Calculated properties

Task: estimate the GGA-PBEsol result for Li2HgCl3I (space group P1) (remark: doubtful).
Answer: hole effective mass (harmonic mean over directions) 2.291 m₀